Calculated properties

| Compound | System | Theory | Remark | Result |
|---|---|---|---|---|
| bare TiN(100) | TiBr4 adsorbed on a full inhibitor layer of butanethiol (bound by BuSH → C4H9S* + ½ H2; 5.6 per nm²), less one molecule per cell,, 1.78 nm² cell, gas at 10 Pa | transition-state theory on r2SCAN+rVV10 | not checked against measurements; the reference layer relaxed to a lower form; with estimated vibrations | log10 of the equilibrium fractional coverage by the intact molecule, ignoring reactions (400 °C) -10.2 |
| methylated amorphous SiO2 (a model of SiOCH), with 2.8 Si-CH3 and 1.4 OH per nm² | reaction OH* + Si(OH)(OtBu)3 → C12H27O4Si* + H2O (Si(OH)(OtBu)3 = tris(tert-butoxy)(hydroxy)silane) at a full inhibitor layer of (dimethylamino)trimethylsilane (bound by SiMe3(NMe2) + H* → SiC3H9* + C2H7N; 0.7 per nm²), 1.45 nm² cell, gas at 10 Pa | transition-state theory on HSE06-D3(BJ)//r2SCAN+rVV10 | not checked against measurements; one patch of a glass that a learned potential made; the slab may have a lower form; with estimated vibrations | log10 of the net rate per site in s⁻¹, ignoring competing reactions (150 °C) -13.8; log10 of the net rate per site in s⁻¹, ignoring competing reactions (250 °C) -11.8; log10 of the net rate per site in s⁻¹, ignoring competing reactions (350 °C) -10.5 |
| hydroxylated monoclinic HfO2(-111) slab with a terminal OH density of 2.3 nm⁻² and a bridging OH density of 2.3 nm⁻² | reaction MoF6 → MoF5* + F*, 1.31 nm² cell, gas at 10 Pa | transition-state theory on HSE06-D3(BJ)//r2SCAN+rVV10 | r2SCAN+rVV10 missed its lab check on sticking probabilities; a higher saddle may lie on the way; an unconfirmed saddle; from a constrained structure, not a true saddle; includes a rearrangement of the surface; other bonds change too; the adsorbed and transition states count from slightly different forms of the surface; the adsorbed molecule has a nearly broken bond; the product can fall back, so it assumes a further step that takes 1 s | log10 of the net rate per site in s⁻¹, ignoring competing reactions (150 °C) -1.6; log10 of the net rate per site in s⁻¹, ignoring competing reactions (250 °C) -0.8; log10 of the net rate per site in s⁻¹, ignoring competing reactions (350 °C) -0.3; log10 of the net rate per site in s⁻¹, ignoring competing reactions (450 °C) 0.1 |
| bare Cu(111) surface | reaction [C4H9S]* + AlH3(NMe3) → [C4H9S]AlH3* + NMe3 (AlH3(NMe3) = trihydrido(trimethylamine)aluminium) at a full inhibitor layer of butanethiol (bound by BuSH → C4H9S* + ½ H2; 6.1 per nm²), 1.48 nm² cell | r2SCAN+rVV10 | - | Bader charge of the reacting S atom at the transition state -0.56 e; Bader charge of the reacting Al atom at the transition state 2.29 e; Bader charge of the reacting N atom at the transition state -1.07 e |
| bare W(110) | bis(tert-butylimido)bis(dimethylamido)molybdenum adsorbed on a full inhibitor layer of butanethiol (bound by BuSH → C4H9S* + ½ H2; 6.1 per nm²), less one molecule per cell,, 1.48 nm² cell | transition-state theory on optB88-vdW//r2SCAN+rVV10 | not checked against measurements; the reference layer relaxed to a lower form; with estimated vibrations | log10 of the rate constant of molecular desorption in s⁻¹ (150 °C) 8.5; log10 of the rate constant of molecular desorption in s⁻¹ (250 °C) 10.7; log10 of the rate constant of molecular desorption in s⁻¹ (350 °C) 12.1 |
| bare Ru(0001) | reaction HfCp2Me2 → C12H15Hf* + H* (by C-H scission; HfCp2Me2 = bis(cyclopentadienyl)dimethylhafnium) at a full inhibitor layer of butanethiol (bound by BuSH → C4H9S* + ½ H2; 5.7 per nm²), 1.57 nm² cell, gas at 10 Pa | transition-state theory on optB88-vdW//r2SCAN+rVV10 | not checked against measurements; from a constrained structure, not a true saddle; the final products' energy is unknown; the inhibitors move aside, over an unknown barrier; with estimated vibrations | log10 of the net rate per site in s⁻¹, ignoring competing reactions (150 °C) -60.1; log10 of the net rate per site in s⁻¹, ignoring competing reactions (250 °C) -49.3; log10 of the net rate per site in s⁻¹, ignoring competing reactions (350 °C) -41.9 |